Calculated properties

Calculations on ThCr2Si2-type SrCo2Si2 (under biaxial strain of +1% in the (001) plane, other dimensions fixed) with MACE-MPA-0 (machine-learned potential) yield a strain-induced change in total energy of 2.123 meV atom⁻¹ and an avg. in-plane stress (+ = tension) of 1.982 GPa.

Calculations on CuAlSnTe4 (I-4) with HSE06 yield a ΔH_f of -0.37 eV/atom.

Calculations on zirconium disilicide (Cmcm) (at 3 GPa) with HSE06 yield a DOS near E_F (about ±0.2 eV) of 0.210 states/eV per atom.

Calculations on BaTiP2O8 (P-3m1) with MACE-MPA-0 (machine-learned potential) yield a cell volume per atom of 14.7 Å³ per atom.

Calculations on NiAlGe (F-43m) with MS-PBEl yield a DOS near E_F (about ±0.2 eV) of 0.333 states/eV per atom and an average v_F of 9.212 10⁵ m/s.

With r2SCAN, we obtain for trinickel silicide (Fm-3m) a cell volume per atom of 10.5 Å³ per atom.

With MACE-MPA-0 (machine-learned potential), we obtain for Ba4SiP (P4/mmm) a ΔH_f of -0.55 eV/atom.

Calculations on Cs4AgAuPAs (Cm) with r2SCAN yield an average distance from Ag to its 2 nearest neighbors of 2.490 Å and an average distance from Au to its 2 nearest neighbors of 2.458 Å.

With PET-OMAD-S (machine-learned potential), we obtain for ordered MgZr0.5Ti0.5 (P4mm) (remark: without LO-TO splitting) a highest Γ-point phonon frequency of 247 cm⁻¹.

With DSH, we obtain for Ba3B2Sn3O12 (P-62m) a theoretical band gap of 5.91 eV.

With HSE06, we obtain for CsRb3K2As2 (P3m1) a ΔH_f of -0.33 eV/atom.

With PET-OMAD-S (machine-learned potential), we obtain for Hf2Pt2TlSb (I-42d) a lowest Γ-point phonon frequency excluding acoustic modes (imaginary reported as negative) of 77.70 cm⁻¹, a directionally averaged lattice thermal conductivity κ_L at 300 K of 7.417 W m-1 K-1, a phonon thermal conductivity perpendicular to the c-axis at 300 K of 7.711 W m-1 K-1, a lattice thermal conductivity in the c direction at 300 K of 6.827 W m-1 K-1 and an average lattice thermal conductivity of the isotopically pure crystal at 300 K of 7.446 W m-1 K-1.

Calculations on Ag4Hg2Si2Te5Se3 (P1) with MACE-MPA-0 (machine-learned potential) yield a cell volume per atom of 30.5 Å³ per atom.

Calculations on CdZnSnSe4 (I-4) with HSE06 yield a theoretical smallest valence-to-conduction band gap at the same k-point of 1.820 eV.

Calculations on Hf2Nb2NiPd (P4mm) with PBEsol yield a cell volume per atom of 17.0 Å³ per atom.

Calculations on Ta2Cu (I4/mmm) with N12 yield a cell volume per atom of 15.8 Å³ per atom.